low-density a-InGaZnO4 (ρ = 4.75 g/cm³), O atom (bonded to 2 In and 1 Zn; 3.42 Å from the defect) at an O vacancy holding one H (charge +1; as H on metal; the missing O was bonded to 2 In and 1 Ga; nearest metals Ga at 1.7 Å, In at 2.1 Å, Zn at 3.3 Å, In at 3.4 Å and In at 3.6 Å); r2SCAN meta-GGA (remark: not checked against measurements; a learned potential made the glass; includes a lasting rearrangement of the glass; without the cell's charged background, about 0.2 eV higher per unit of positive charge; with the core hole its sign may differ); initial-state O 1s core-level binding energy shift relative to the O average in the defect-free film: -0.01 eV; initial-state chemical shift of the O 1s XPS binding energy from the same atom's defect-free value: 0.37 eV
amorphous In-Ga-Zn-O (In:Ga:Zn = 10:1:1), O atom (bonded to 3 In and 1 Zn; 2.50 Å from the defect) at interstitial H (charge +1; as a hydroxyl; nearest metals In at 2.5 Å, In at 2.6 Å, In at 2.6 Å, In at 2.9 Å and In at 3.1 Å); r2SCAN meta-GGA (remark: not checked against measurements; a learned potential made the glass; without the cell's charged background, about 0.2 eV higher per unit of positive charge; with the core hole its sign may differ); initial-state O 1s core-level binding energy shift relative to the O average in the defect-free film: 0.04 eV; initial-state chemical shift of the O 1s XPS binding energy from the same atom's defect-free value: -0.45 eV
amorphous In-Ga-Zn-O (In:Ga:Zn = 4:2:3), O atom (bonded to 1 In, 1 Ga and 1 Zn; 2.89 Å from the defect) at interstitial H (charge -1; as H on metal; nearest metals In at 1.9 Å, In at 1.9 Å, Zn at 3.5 Å, Zn at 3.5 Å and In at 3.6 Å); r2SCAN meta-GGA (remark: not checked against measurements; a learned potential made the glass; usually not the lowest form at this charge; includes a lasting rearrangement of the glass; without the cell's charged background, about 0.2 eV higher per unit of positive charge; with the core hole its sign may differ); initial-state O 1s core-level binding energy shift relative to the O average in the defect-free film: 0.06 eV; initial-state chemical shift of the O 1s XPS binding energy from the same atom's defect-free value: -0.02 eV
amorphous gallium zinc oxide with an atomic Ga:Zn ratio of 1:5, O atom (bonded to 1 Ga and 3 Zn; 2.57 Å from the defect) at an O vacancy (charge 0; the missing O was bonded to 1 Ga and 2 Zn; nearest metals Ga at 1.6 Å, Zn at 1.7 Å, Zn at 2.4 Å, Zn at 2.8 Å and Zn at 2.8 Å); r2SCAN meta-GGA (remark: not checked against measurements; a learned potential made the glass; with the core hole its sign may differ); initial-state O 1s core-level binding energy shift relative to the O average in the defect-free film: 0.54 eV; initial-state chemical shift of the O 1s XPS binding energy from the same atom's defect-free value: -0.03 eV
amorphous indium gallium oxide with an atomic In:Ga ratio of 3:1, O atom (bonded to 2 In and 1 Ga; 2.93 Å from the defect) at interstitial H (charge +1; as a hydroxyl; nearest metals Ga at 2.5 Å, In at 2.7 Å, Ga at 2.9 Å, Ga at 3.2 Å and In at 3.2 Å); r2SCAN meta-GGA (remark: not checked against measurements; a learned potential made the glass; without the cell's charged background, about 0.2 eV higher per unit of positive charge; with the core hole its sign may differ); initial-state O 1s core-level binding energy shift relative to the O average in the defect-free film: -0.22 eV; initial-state chemical shift of the O 1s XPS binding energy from the same atom's defect-free value: 0.07 eV
amorphous In-Ga-Zn-O (In:Ga:Zn = 2:1:3), O atom (bonded to 2 In, 1 Ga and 1 Zn; 3.76 Å from the defect) at interstitial H (charge +1; as a hydroxyl; nearest metals Zn at 2.3 Å, In at 2.3 Å, Zn at 2.4 Å, Ga at 2.7 Å and Zn at 3.0 Å); r2SCAN meta-GGA (remark: not checked against measurements; a learned potential made the glass; without the cell's charged background, about 0.2 eV higher per unit of positive charge; with the core hole its sign may differ); initial-state O 1s core-level binding energy shift relative to the O average in the defect-free film: 0.53 eV; initial-state chemical shift of the O 1s XPS binding energy from the same atom's defect-free value: 0.05 eV
amorphous In-Ga-Zn-O (In:Ga:Zn = 2:1:1), O atom (bonded to 1 In and 3 Zn; 3.08 Å from the defect) at interstitial H (charge +1; as a hydroxyl; nearest metals Zn at 2.4 Å, Ga at 2.5 Å, In at 2.6 Å, In at 2.7 Å and In at 2.7 Å); r2SCAN meta-GGA (remark: not checked against measurements; a learned potential made the glass; without the cell's charged background, about 0.2 eV higher per unit of positive charge; with the core hole its sign may differ); initial-state O 1s core-level binding energy shift relative to the O average in the defect-free film: 0.15 eV; initial-state chemical shift of the O 1s XPS binding energy from the same atom's defect-free value: -0.35 eV
amorphous In-Ga-Zn oxide (In:Ga:Zn = 5:1:3), O atom (bonded to 1 In and 3 Zn; to 2 In and 2 Zn without the defect; 3.04 Å from the defect) at interstitial H (charge -1; as a hydroxyl; nearest metals Zn at 2.4 Å, In at 2.5 Å, In at 2.6 Å, In at 2.9 Å and In at 3.1 Å); r2SCAN meta-GGA (remark: not checked against measurements; a learned potential made the glass; it may ionize in a larger cell; metals trap two of the electrons, and in HSE06 such forms are almost never as stable as charge +1; includes a lasting rearrangement of the glass; without the cell's charged background, about 0.2 eV higher per unit of positive charge; with the core hole its sign may differ); initial-state O 1s core-level binding energy shift relative to the O average in the defect-free film: -0.34 eV; initial-state chemical shift of the O 1s XPS binding energy from the same atom's defect-free value: 0.06 eV
amorphous In-Ga-Zn oxide (In:Ga:Zn = 1:1:2), O atom (bonded to 1 In, 1 Ga and 2 Zn; 3.87 Å from the defect) at interstitial H (charge -1; as H on metal; nearest metals Zn at 1.7 Å, In at 1.9 Å, Zn at 2.7 Å, Ga at 2.9 Å and Zn at 3.4 Å); r2SCAN meta-GGA (remark: not checked against measurements; a learned potential made the glass; usually not the lowest form at this charge; includes a lasting rearrangement of the glass; without the cell's charged background, about 0.2 eV higher per unit of positive charge; with the core hole its sign may differ); initial-state O 1s core-level binding energy shift relative to the O average in the defect-free film: -0.16 eV; initial-state chemical shift of the O 1s XPS binding energy from the same atom's defect-free value: 0.09 eV
amorphous In-Ga-Zn-O (In:Ga:Zn = 1:3:2), O atom (bonded to 2 Ga and 2 Zn; 3.46 Å from the defect) at an O vacancy holding two H (charge +2; as one H on metal and a hydroxyl; the missing O was bonded to 2 In and 1 Ga; nearest metals Ga at 1.9 Å, In at 2.1 Å, In at 2.2 Å, Ga at 3.2 Å and Ga at 3.2 Å); r2SCAN meta-GGA (remark: not checked against measurements; a learned potential made the glass; without the cell's charged background, about 0.2 eV higher per unit of positive charge; with the core hole its sign may differ); initial-state O 1s core-level binding energy shift relative to the O average in the defect-free film: 0.89 eV; initial-state chemical shift of the O 1s XPS binding energy from the same atom's defect-free value: 0.21 eV
Ga2O3 with an amorphous structure, O atom (bonded to 3 Ga; 2.98 Å from the defect) at interstitial H (charge +1; as a hydroxyl; nearest metals Ga at 2.5 Å, Ga at 2.6 Å, Ga at 2.9 Å, Ga at 3.0 Å and Ga at 3.3 Å); r2SCAN meta-GGA (remark: not checked against measurements; a learned potential made the glass; without the cell's charged background, about 0.2 eV higher per unit of positive charge; with the core hole its sign may differ); initial-state O 1s core-level binding energy shift relative to the O average in the defect-free film: -0.08 eV; initial-state chemical shift of the O 1s XPS binding energy from the same atom's defect-free value: 0.39 eV
amorphous In-Ga-Zn-O (In:Ga:Zn = 3:1:2), O atom (bonded to 1 In and 2 Ga; 2.78 Å from the defect) at an O vacancy holding one H (charge -1; as H on metal; the missing O was bonded to 2 In and 1 Ga; nearest metals Ga at 1.8 Å, In at 2.2 Å, In at 2.4 Å, Ga at 3.4 Å and Zn at 3.5 Å); r2SCAN meta-GGA (remark: not checked against measurements; a learned potential made the glass; it may ionize in a larger cell; metals trap two of the electrons, and in HSE06 such forms are almost never as stable as charge +1; without the cell's charged background, about 0.2 eV higher per unit of positive charge; with the core hole its sign may differ); initial-state O 1s core-level binding energy shift relative to the O average in the defect-free film: 0.28 eV; initial-state chemical shift of the O 1s XPS binding energy from the same atom's defect-free value: -0.16 eV